Relaxed structures from a DFT study of SiMe3(NMe2) adsorbed on hydroxylated α-Al2O3(1-102), with 4.1 terminal OH and 4.1 bridging OH per nm²

They can include metastable forms and reference structures, such as a clean host or a free molecule. Learned potentials proposed many of the starting structures, and made any amorphous part.

A slab (Al60C5H35NO100Si), relaxed in r2SCAN+rVV10 with the first 65 atoms held:
202
Lattice="10.7983 0 0 0.6738 11.2722 0 0 0 34" pbc="T T F"
H 9.309 0.597 5
H 5.128 2.852 5.002
H 0.938 5.106 5
H 7.551 7.364 5.001
H 3.372 9.616 5.002
O 9.184 0.006 5.743
O 5 2.26 5.744
O 0.815 4.515 5.743
O 7.428 6.771 5.744
O 3.245 9.024 5.744
H 6.199 1.309 6.363
H 2.016 3.564 6.362
H 8.631 5.818 6.363
H 4.444 8.073 6.362
H 11.059 10.328 6.363
O 6.59 0.655 7.027
O 2.405 2.909 7.026
O 9.019 5.164 7.027
O 4.834 7.418 7.027
O 0.65 9.673 7.026
O 1.938 0.255 7.116
O 8.552 2.51 7.116
O 4.368 4.764 7.116
O 10.981 7.018 7.116
O 6.796 9.273 7.116
Al 8.48 0.653 7.254
Al 4.296 2.907 7.255
Al 10.91 5.162 7.255
Al 6.725 7.416 7.255
Al 2.541 9.671 7.255
Al 1.013 1.689 7.575
Al 7.627 3.944 7.575
Al 3.443 6.198 7.575
Al 10.056 8.452 7.575
Al 5.872 10.707 7.576
O 10.252 0.896 8.113
O 4.387 1.123 8.067
O 6.068 3.151 8.114
O 0.202 3.378 8.067
O 1.883 5.405 8.114
O 6.816 5.633 8.067
O 8.497 7.659 8.114
O 2.631 7.887 8.067
O 4.312 9.914 8.114
O 9.245 10.141 8.067
Al 2.867 0.288 8.807
Al 9.481 2.543 8.807
Al 5.297 4.797 8.807
Al 1.112 7.052 8.807
Al 7.726 9.306 8.807
Al 6.195 1.466 8.877
Al 2.01 3.721 8.877
Al 8.624 5.976 8.878
Al 4.439 8.23 8.877
Al 11.053 10.484 8.877
O 7.992 1.322 9.22
O 1.819 1.793 9.235
O 3.807 3.576 9.22
O 8.433 4.047 9.235
O 10.421 5.831 9.22
O 4.249 6.301 9.235
O 6.236 8.085 9.22
O 10.862 8.556 9.235
O 2.051 10.34 9.22
O 6.678 10.811 9.236
O 10.096 2.154 10.538
O 5.91 4.408 10.538
O 1.727 6.662 10.538
O 8.341 8.918 10.536
O 4.155 11.172 10.537
O 5.492 1.722 10.558
O 1.308 3.976 10.558
O 7.921 6.23 10.558
O 3.737 8.485 10.558
O 10.352 10.741 10.557
Al 8.588 0.925 10.901
Al 1.106 2.061 10.93
Al 4.403 3.18 10.901
Al 7.719 4.315 10.93
Al 11.017 5.434 10.901
Al 3.536 6.569 10.931
Al 6.832 7.688 10.902
Al 10.15 8.824 10.93
Al 2.648 9.942 10.901
Al 5.964 11.078 10.931
O 7.098 0.096 11.63
O 1.232 0.348 11.611
O 2.913 2.349 11.632
O 7.846 2.603 11.612
O 9.526 4.603 11.63
O 3.661 4.857 11.613
O 5.341 6.856 11.631
O 10.275 7.112 11.611
O 1.159 9.111 11.63
O 6.089 9.366 11.609
Al 3.038 0.636 12.311
Al 6.355 1.772 12.341
Al 9.652 2.892 12.311
Al 2.17 4.027 12.342
Al 5.468 5.145 12.313
Al 8.784 6.282 12.341
Al 1.285 7.399 12.311
Al 4.6 8.534 12.342
Al 7.898 9.654 12.308
Al 11.214 10.79 12.341
O 4.847 0.543 12.704
O 9.451 0.976 12.685
O 0.662 2.798 12.707
O 5.267 3.23 12.687
O 7.276 5.05 12.706
O 1.081 5.483 12.686
O 3.092 7.305 12.707
O 7.693 7.737 12.681
O 9.708 9.562 12.701
O 3.511 9.992 12.685
O 2.323 0.904 14.005
O 6.952 1.381 14.025
O 8.938 3.16 14.007
O 2.766 3.632 14.025
O 4.754 5.41 14.011
O 9.381 5.882 14.02
O 0.572 7.667 14.005
O 5.196 8.138 14.022
O 7.184 9.926 13.995
O 1.013 10.394 14.023
Al 5.46 0.147 14.432
Al 8.749 1.229 14.365
Al 1.276 2.406 14.436
Al 4.562 3.485 14.364
Al 7.891 4.667 14.437
Al 0.376 5.741 14.365
Al 3.706 6.917 14.44
Al 6.993 7.996 14.364
Al 10.32 9.171 14.432
Al 2.809 10.244 14.366
O 4.689 1.8 15.123
O 0.506 4.056 15.132
O 7.119 6.307 15.125
O 2.936 8.563 15.134
O 9.549 10.819 15.13
O 10.556 1.574 15.178
O 6.372 3.827 15.19
O 2.185 6.082 15.182
O 8.806 8.338 15.152
O 4.616 10.591 15.177
Al 3.131 1.007 15.662
Al 9.745 3.263 15.664
Al 5.564 5.517 15.672
Al 1.376 7.772 15.666
Al 7.987 10.018 15.66
Al 6.463 2.035 15.974
Al 2.273 4.299 15.989
Al 8.884 6.566 15.996
Al 4.726 8.806 15.991
Al 11.318 11.061 15.988
O 6.39 0.182 16.119
O 2.207 2.441 16.127
O 8.821 4.702 16.128
O 4.633 6.949 16.127
O 11.249 9.205 16.126
O 8.352 2.045 16.216
O 4.166 4.295 16.224
O 10.777 6.555 16.221
O 6.61 8.798 16.201
O 2.413 11.059 16.217
H 8.74 1.394 16.883
H 4.539 3.628 16.876
H 0.368 5.897 16.88
H 7.07 8.133 16.864
H 2.803 10.405 16.877
O 9.947 0.435 17.503
O 5.75 2.624 17.508
O 1.572 4.942 17.506
O 8.165 7.271 17.461
O 4.022 9.448 17.507
H 5.564 1.954 18.168
H 1.417 4.337 18.233
H 3.865 8.835 18.226
H 10.479 11.104 18.233
H 7.935 6.766 18.273
H 8.695 3.887 18.367
H 5.523 6.15 18.533
H 6.3 4.554 18.672
C 6.031 5.458 19.22
C 8.687 3.61 19.425
H 10.259 6.501 19.374
H 7.871 2.897 19.564
H 9.622 3.092 19.656
H 6.415 8.046 19.711
N 7.211 6.102 19.78
H 5.292 5.18 19.988
C 10.061 6.167 20.396
C 6.87 7.358 20.434
Si 8.504 5.137 20.473
H 10.922 5.582 20.732
H 7.766 7.841 20.829
H 10.01 7.054 21.031
H 6.159 7.218 21.261
H 7.217 4.105 22.337
C 8.137 4.689 22.255
H 8.945 4.092 22.686
H 8.021 5.58 22.878

A slab (Al60C5H35NO100Si), relaxed in r2SCAN+rVV10 with the first 65 atoms held:
202
Lattice="10.7983 0 0 0.6738 11.2722 0 0 0 34" pbc="T T F"
H 9.309 0.597 5
H 5.128 2.852 5.002
H 0.938 5.106 5
H 7.551 7.364 5.001
H 3.372 9.616 5.002
O 9.184 0.006 5.743
O 5 2.26 5.744
O 0.815 4.515 5.743
O 7.428 6.771 5.744
O 3.245 9.024 5.744
H 6.199 1.309 6.363
H 2.016 3.564 6.362
H 8.631 5.818 6.363
H 4.444 8.073 6.362
H 11.059 10.328 6.363
O 6.59 0.655 7.027
O 2.405 2.909 7.026
O 9.019 5.164 7.027
O 4.834 7.418 7.027
O 0.65 9.673 7.026
O 1.938 0.255 7.116
O 8.552 2.51 7.116
O 4.368 4.764 7.116
O 10.981 7.018 7.116
O 6.796 9.273 7.116
Al 8.48 0.653 7.254
Al 4.296 2.907 7.255
Al 10.91 5.162 7.255
Al 6.725 7.416 7.255
Al 2.541 9.671 7.255
Al 1.013 1.689 7.575
Al 7.627 3.944 7.575
Al 3.443 6.198 7.575
Al 10.056 8.452 7.575
Al 5.872 10.707 7.576
O 10.252 0.896 8.113
O 4.387 1.123 8.067
O 6.068 3.151 8.114
O 0.202 3.378 8.067
O 1.883 5.405 8.114
O 6.816 5.633 8.067
O 8.497 7.659 8.114
O 2.631 7.887 8.067
O 4.312 9.914 8.114
O 9.245 10.141 8.067
Al 2.867 0.288 8.807
Al 9.481 2.543 8.807
Al 5.297 4.797 8.807
Al 1.112 7.052 8.807
Al 7.726 9.306 8.807
Al 6.195 1.466 8.877
Al 2.01 3.721 8.877
Al 8.624 5.976 8.878
Al 4.439 8.23 8.877
Al 11.053 10.484 8.877
O 7.992 1.322 9.22
O 1.819 1.793 9.235
O 3.807 3.576 9.22
O 8.433 4.047 9.235
O 10.421 5.831 9.22
O 4.249 6.301 9.235
O 6.236 8.085 9.22
O 10.862 8.556 9.235
O 2.051 10.34 9.22
O 6.678 10.811 9.236
O 10.096 2.154 10.538
O 5.91 4.408 10.538
O 1.727 6.662 10.538
O 8.341 8.918 10.536
O 4.155 11.171 10.537
O 5.492 1.722 10.558
O 1.308 3.976 10.558
O 7.921 6.23 10.557
O 3.736 8.484 10.558
O 10.352 10.741 10.557
Al 8.588 0.925 10.901
Al 1.106 2.06 10.93
Al 4.403 3.179 10.901
Al 7.719 4.314 10.93
Al 11.017 5.434 10.901
Al 3.536 6.568 10.931
Al 6.832 7.688 10.902
Al 10.15 8.824 10.93
Al 2.648 9.942 10.901
Al 5.964 11.078 10.93
O 7.098 0.095 11.63
O 1.232 0.348 11.611
O 2.913 2.349 11.632
O 7.846 2.603 11.612
O 9.526 4.603 11.629
O 3.661 4.856 11.613
O 5.341 6.856 11.631
O 10.275 7.111 11.611
O 1.159 9.111 11.63
O 6.089 9.365 11.609
Al 3.038 0.636 12.311
Al 6.355 1.772 12.341
Al 9.652 2.892 12.311
Al 2.17 4.026 12.342
Al 5.468 5.145 12.313
Al 8.784 6.281 12.341
Al 1.285 7.399 12.311
Al 4.6 8.534 12.342
Al 7.898 9.654 12.308
Al 11.214 10.79 12.341
O 4.847 0.542 12.704
O 9.451 0.975 12.685
O 0.662 2.797 12.706
O 5.267 3.229 12.686
O 7.276 5.05 12.705
O 1.081 5.483 12.685
O 3.092 7.305 12.707
O 7.693 7.737 12.681
O 9.708 9.562 12.701
O 3.511 9.992 12.685
O 2.324 0.903 14.005
O 6.952 1.38 14.024
O 8.938 3.16 14.006
O 2.766 3.631 14.025
O 4.754 5.41 14.011
O 9.381 5.882 14.019
O 0.572 7.666 14.005
O 5.196 8.138 14.022
O 7.184 9.925 13.996
O 1.013 10.393 14.023
Al 5.46 0.147 14.432
Al 8.749 1.229 14.364
Al 1.276 2.406 14.436
Al 4.562 3.485 14.364
Al 7.891 4.666 14.436
Al 0.376 5.74 14.364
Al 3.706 6.917 14.44
Al 6.993 7.995 14.364
Al 10.32 9.17 14.432
Al 2.809 10.243 14.366
O 4.689 1.8 15.123
O 0.505 4.056 15.131
O 7.119 6.306 15.124
O 2.936 8.562 15.134
O 9.549 10.819 15.13
O 10.556 1.574 15.178
O 6.372 3.827 15.19
O 2.185 6.081 15.182
O 8.806 8.337 15.152
O 4.616 10.59 15.177
Al 3.131 1.006 15.662
Al 9.745 3.262 15.663
Al 5.564 5.517 15.672
Al 1.376 7.771 15.666
Al 7.987 10.018 15.66
Al 6.463 2.035 15.974
Al 2.273 4.298 15.989
Al 8.884 6.566 15.996
Al 4.725 8.805 15.991
Al 11.318 11.06 15.988
O 6.39 0.182 16.119
O 2.207 2.441 16.127
O 8.821 4.701 16.127
O 4.634 6.948 16.128
O 11.249 9.205 16.126
O 8.352 2.044 16.214
O 4.166 4.295 16.224
O 10.778 6.554 16.22
O 6.61 8.797 16.203
O 2.413 11.059 16.216
H 8.74 1.394 16.883
H 4.539 3.629 16.877
H 0.369 5.895 16.878
H 7.066 8.132 16.866
H 2.802 10.405 16.878
O 9.948 0.435 17.503
O 5.751 2.627 17.508
O 1.57 4.94 17.506
O 8.165 7.266 17.462
O 4.021 9.447 17.507
H 5.57 1.96 18.172
H 1.413 4.335 18.232
H 3.867 8.835 18.227
H 10.48 11.105 18.234
H 8.706 3.871 18.322
H 7.953 6.759 18.278
H 5.566 6.134 18.573
H 6.338 4.534 18.691
C 6.081 5.436 19.25
H 10.322 6.453 19.319
C 8.733 3.58 19.376
H 7.925 2.863 19.535
H 9.677 3.062 19.571
N 7.272 6.07 19.798
H 6.475 8.015 19.778
H 5.352 5.155 20.026
C 10.139 6.119 20.343
Si 8.579 5.095 20.446
C 6.945 7.315 20.48
H 11.002 5.528 20.663
H 7.848 7.79 20.864
H 10.105 7.005 20.98
H 6.25 7.162 21.319
C 8.256 4.624 22.23
H 7.335 4.043 22.325
H 9.071 4.017 22.63
H 8.161 5.506 22.869

A slab (Al60C5H35NO100Si), relaxed in r2SCAN+rVV10 with the first 65 atoms held:
202
Lattice="10.7983 0 0 0.6738 11.2722 0 0 0 34" pbc="T T F"
H 9.309 0.597 5
H 5.128 2.852 5.002
H 0.938 5.106 5
H 7.551 7.364 5.001
H 3.372 9.616 5.002
O 9.184 0.006 5.743
O 5 2.26 5.744
O 0.815 4.515 5.743
O 7.428 6.771 5.744
O 3.245 9.024 5.744
H 6.199 1.309 6.363
H 2.016 3.564 6.362
H 8.631 5.818 6.363
H 4.444 8.073 6.362
H 11.059 10.328 6.363
O 6.59 0.655 7.027
O 2.405 2.909 7.026
O 9.019 5.164 7.027
O 4.834 7.418 7.027
O 0.65 9.673 7.026
O 1.938 0.255 7.116
O 8.552 2.51 7.116
O 4.368 4.764 7.116
O 10.981 7.018 7.116
O 6.796 9.273 7.116
Al 8.48 0.653 7.254
Al 4.296 2.907 7.255
Al 10.91 5.162 7.255
Al 6.725 7.416 7.255
Al 2.541 9.671 7.255
Al 1.013 1.689 7.575
Al 7.627 3.944 7.575
Al 3.443 6.198 7.575
Al 10.056 8.452 7.575
Al 5.872 10.707 7.576
O 10.252 0.896 8.113
O 4.387 1.123 8.067
O 6.068 3.151 8.114
O 0.202 3.378 8.067
O 1.883 5.405 8.114
O 6.816 5.633 8.067
O 8.497 7.659 8.114
O 2.631 7.887 8.067
O 4.312 9.914 8.114
O 9.245 10.141 8.067
Al 2.867 0.288 8.807
Al 9.481 2.543 8.807
Al 5.297 4.797 8.807
Al 1.112 7.052 8.807
Al 7.726 9.306 8.807
Al 6.195 1.466 8.877
Al 2.01 3.721 8.877
Al 8.624 5.976 8.878
Al 4.439 8.23 8.877
Al 11.053 10.484 8.877
O 7.992 1.322 9.22
O 1.819 1.793 9.235
O 3.807 3.576 9.22
O 8.433 4.047 9.235
O 10.421 5.831 9.22
O 4.249 6.301 9.235
O 6.236 8.085 9.22
O 10.862 8.556 9.235
O 2.051 10.34 9.22
O 6.678 10.811 9.236
O 10.096 2.154 10.537
O 5.911 4.408 10.538
O 1.727 6.663 10.538
O 8.34 8.917 10.538
O 4.156 11.171 10.538
O 5.492 1.721 10.558
O 1.309 3.977 10.557
O 7.921 6.231 10.558
O 3.737 8.485 10.558
O 10.35 10.739 10.557
Al 8.587 0.924 10.901
Al 1.107 2.06 10.93
Al 4.404 3.178 10.901
Al 7.72 4.314 10.93
Al 11.017 5.434 10.901
Al 3.535 6.569 10.93
Al 6.832 7.688 10.901
Al 10.148 8.823 10.93
Al 2.647 9.942 10.901
Al 5.965 11.078 10.931
O 7.097 0.093 11.631
O 1.232 0.348 11.611
O 2.914 2.348 11.63
O 7.845 2.602 11.61
O 9.527 4.604 11.63
O 3.661 4.857 11.612
O 5.342 6.857 11.632
O 10.275 7.111 11.612
O 1.157 9.111 11.629
O 6.09 9.365 11.613
Al 3.04 0.636 12.311
Al 6.356 1.771 12.342
Al 9.654 2.89 12.309
Al 2.171 4.026 12.341
Al 5.468 5.144 12.311
Al 8.785 6.28 12.341
Al 1.283 7.4 12.311
Al 4.599 8.535 12.342
Al 7.897 9.654 12.313
Al 11.213 10.79 12.341
O 4.848 0.541 12.707
O 9.449 0.974 12.681
O 0.665 2.798 12.702
O 5.267 3.228 12.685
O 7.276 5.051 12.704
O 1.082 5.484 12.685
O 3.092 7.306 12.706
O 7.696 7.738 12.686
O 9.705 9.559 12.705
O 3.511 9.992 12.685
O 2.327 0.903 14.005
O 6.952 1.374 14.023
O 8.939 3.162 13.997
O 2.768 3.63 14.023
O 4.753 5.412 14.005
O 9.381 5.889 14.024
O 0.569 7.668 14.006
O 5.195 8.14 14.025
O 7.183 9.919 14.01
O 1.012 10.39 14.019
Al 5.462 0.153 14.44
Al 8.749 1.231 14.365
Al 1.277 2.406 14.433
Al 4.565 3.48 14.366
Al 7.889 4.656 14.433
Al 0.38 5.737 14.364
Al 3.706 6.915 14.436
Al 6.992 7.994 14.364
Al 10.321 9.175 14.436
Al 2.804 10.249 14.364
O 4.692 1.799 15.134
O 0.506 4.055 15.13
O 7.118 6.309 15.123
O 2.935 8.564 15.13
O 9.549 10.815 15.125
O 10.56 1.573 15.155
O 6.372 3.827 15.178
O 2.188 6.082 15.177
O 8.802 8.336 15.189
O 4.615 10.59 15.181
Al 3.131 1.007 15.666
Al 9.743 3.255 15.661
Al 5.561 5.515 15.663
Al 1.377 7.771 15.662
Al 7.993 10.025 15.672
Al 6.48 2.042 15.992
Al 2.276 4.297 15.988
Al 8.892 6.545 15.974
Al 4.703 8.807 15.988
Al 11.313 11.073 15.999
O 6.39 0.185 16.128
O 2.206 2.441 16.126
O 8.819 4.691 16.12
O 4.637 6.949 16.127
O 11.25 9.208 16.127
O 8.365 2.033 16.205
O 4.169 4.295 16.216
O 10.781 6.551 16.212
O 6.596 8.804 16.223
O 2.409 11.062 16.22
H 8.815 1.369 16.868
H 4.558 3.641 16.878
H 0.371 5.902 16.882
H 6.97 8.139 16.877
H 2.8 10.403 16.877
O 9.921 0.497 17.467
O 5.776 2.684 17.507
O 1.579 4.944 17.503
O 8.18 7.141 17.507
O 4.001 9.449 17.504
H 5.622 2.071 18.227
H 1.437 4.341 18.234
H 7.999 6.477 18.174
H 3.847 8.848 18.233
H 11.075 8.325 18.299
H 10.406 11.257 18.285
H 8.027 10.677 18.65
H 8.75 9.054 18.744
C 11.132 8.022 19.348
C 8.537 9.961 19.312
H 2.019 10.847 19.297
H 10.311 7.325 19.529
H 1.27 7.478 19.504
N 9.764 10.555 19.826
H 8.354 1.251 19.856
H 7.823 9.704 20.109
C 1.844 10.502 20.319
Si 11.051 9.529 20.436
C 8.824 0.528 20.533
H 2.692 9.875 20.61
H 9.754 0.971 20.892
H 1.181 0.104 20.973
H 8.154 0.386 21.393
C 10.745 9.047 22.221
H 9.806 8.499 22.328
H 0.747 8.404 22.597
H 10.695 9.922 22.873

A slab (Al60C5H35NO100Si), relaxed in r2SCAN+rVV10 with the first 65 atoms held:
202
Lattice="10.7983 0 0 0.6738 11.2722 0 0 0 34" pbc="T T F"
H 9.309 0.597 5
H 5.128 2.852 5.002
H 0.938 5.106 5
H 7.551 7.364 5.001
H 3.372 9.616 5.002
O 9.184 0.006 5.743
O 5 2.26 5.744
O 0.815 4.515 5.743
O 7.428 6.771 5.744
O 3.245 9.024 5.744
H 6.199 1.309 6.363
H 2.016 3.564 6.362
H 8.631 5.818 6.363
H 4.444 8.073 6.362
H 11.059 10.328 6.363
O 6.59 0.655 7.027
O 2.405 2.909 7.026
O 9.019 5.164 7.027
O 4.834 7.418 7.027
O 0.65 9.673 7.026
O 1.938 0.255 7.116
O 8.552 2.51 7.116
O 4.368 4.764 7.116
O 10.981 7.018 7.116
O 6.796 9.273 7.116
Al 8.48 0.653 7.254
Al 4.296 2.907 7.255
Al 10.91 5.162 7.255
Al 6.725 7.416 7.255
Al 2.541 9.671 7.255
Al 1.013 1.689 7.575
Al 7.627 3.944 7.575
Al 3.443 6.198 7.575
Al 10.056 8.452 7.575
Al 5.872 10.707 7.576
O 10.252 0.896 8.113
O 4.387 1.123 8.067
O 6.068 3.151 8.114
O 0.202 3.378 8.067
O 1.883 5.405 8.114
O 6.816 5.633 8.067
O 8.497 7.659 8.114
O 2.631 7.887 8.067
O 4.312 9.914 8.114
O 9.245 10.141 8.067
Al 2.867 0.288 8.807
Al 9.481 2.543 8.807
Al 5.297 4.797 8.807
Al 1.112 7.052 8.807
Al 7.726 9.306 8.807
Al 6.195 1.466 8.877
Al 2.01 3.721 8.877
Al 8.624 5.976 8.878
Al 4.439 8.23 8.877
Al 11.053 10.484 8.877
O 7.992 1.322 9.22
O 1.819 1.793 9.235
O 3.807 3.576 9.22
O 8.433 4.047 9.235
O 10.421 5.831 9.22
O 4.249 6.301 9.235
O 6.236 8.085 9.22
O 10.862 8.556 9.235
O 2.051 10.34 9.22
O 6.678 10.811 9.236
O 10.096 2.154 10.537
O 5.91 4.408 10.538
O 1.727 6.662 10.538
O 8.341 8.918 10.537
O 4.155 11.172 10.538
O 5.492 1.722 10.558
O 1.308 3.976 10.558
O 7.921 6.231 10.557
O 3.737 8.485 10.558
O 10.351 10.74 10.557
Al 8.588 0.925 10.901
Al 1.106 2.06 10.93
Al 4.403 3.179 10.901
Al 7.719 4.314 10.93
Al 11.017 5.434 10.901
Al 3.536 6.568 10.931
Al 6.832 7.688 10.901
Al 10.149 8.824 10.93
Al 2.648 9.942 10.901
Al 5.964 11.078 10.931
O 7.097 0.095 11.631
O 1.232 0.348 11.612
O 2.913 2.349 11.631
O 7.845 2.602 11.611
O 9.526 4.602 11.628
O 3.661 4.856 11.613
O 5.341 6.857 11.631
O 10.275 7.112 11.61
O 1.158 9.112 11.63
O 6.089 9.366 11.61
Al 3.039 0.636 12.311
Al 6.355 1.772 12.342
Al 9.652 2.891 12.31
Al 2.17 4.026 12.342
Al 5.468 5.145 12.313
Al 8.784 6.281 12.339
Al 1.284 7.399 12.311
Al 4.6 8.535 12.341
Al 7.898 9.654 12.31
Al 11.214 10.789 12.341
O 4.847 0.543 12.706
O 9.451 0.974 12.684
O 0.662 2.797 12.706
O 5.266 3.229 12.687
O 7.276 5.05 12.704
O 1.081 5.483 12.685
O 3.092 7.305 12.706
O 7.694 7.738 12.681
O 9.707 9.562 12.703
O 3.51 9.992 12.685
O 2.324 0.903 14.006
O 6.952 1.379 14.026
O 8.938 3.158 14.005
O 2.766 3.631 14.024
O 4.754 5.41 14.009
O 9.382 5.884 14.017
O 0.571 7.667 14.006
O 5.197 8.141 14.021
O 7.183 9.924 14.001
O 1.012 10.394 14.023
Al 5.461 0.149 14.436
Al 8.749 1.229 14.364
Al 1.276 2.407 14.436
Al 4.562 3.485 14.365
Al 7.893 4.666 14.436
Al 0.374 5.741 14.364
Al 3.706 6.916 14.438
Al 6.993 7.994 14.363
Al 10.319 9.17 14.434
Al 2.808 10.245 14.365
O 4.69 1.801 15.13
O 0.506 4.056 15.131
O 7.118 6.308 15.121
O 2.936 8.564 15.132
O 9.549 10.819 15.131
O 10.556 1.574 15.177
O 6.372 3.828 15.189
O 2.185 6.082 15.182
O 8.803 8.338 15.159
O 4.616 10.591 15.178
Al 3.131 1.006 15.664
Al 9.744 3.264 15.663
Al 5.565 5.517 15.671
Al 1.376 7.771 15.666
Al 7.988 10.018 15.664
Al 6.465 2.039 15.98
Al 2.271 4.3 15.989
Al 8.881 6.563 15.997
Al 4.718 8.806 15.989
Al 11.318 11.061 15.987
O 6.391 0.183 16.123
O 2.207 2.441 16.127
O 8.821 4.7 16.12
O 4.633 6.95 16.12
O 11.248 9.205 16.126
O 8.354 2.045 16.219
O 4.164 4.295 16.217
O 10.778 6.554 16.218
O 6.606 8.797 16.212
O 2.413 11.059 16.217
H 8.743 1.389 16.881
H 4.535 3.638 16.877
H 0.36 5.898 16.88
H 7.027 8.134 16.877
H 2.798 10.406 16.88
O 9.947 0.435 17.503
O 5.769 2.639 17.519
O 1.571 4.932 17.511
O 8.163 7.223 17.479
O 4.018 9.446 17.505
H 5.586 1.97 18.182
H 1.451 4.322 18.239
H 3.899 8.846 18.243
H 10.483 11.104 18.234
H 8.104 6.657 18.28
H 5.359 6.312 18.441
H 9.278 4.213 18.731
H 7.572 3.843 18.933
H 5.449 4.602 18.902
C 5.337 5.619 19.288
C 8.443 4.264 19.438
H 4.338 5.692 19.728
H 10.234 6.181 19.652
N 8.211 5.655 19.817
H 6.93 8.443 19.96
H 8.695 3.634 20.305
C 9.417 6.247 20.38
Si 6.657 6.051 20.53
H 9.259 7.303 20.601
C 6.635 7.889 20.855
H 5.621 8.203 21.119
H 9.749 5.742 21.3
H 7.29 8.189 21.676
H 6.362 4.024 21.941
C 6.382 5.102 22.122
H 5.43 5.374 22.585
H 7.172 5.303 22.85
